| compound | space group | method | shifted height of the branch point above the valence-band top [eV] |
|---|---|---|---|
| AsCd2F2SbSr2 | P4mm | derived from HSE06 and from an estimate of the branch point (r²SCAN+rVV10) | -0.25 |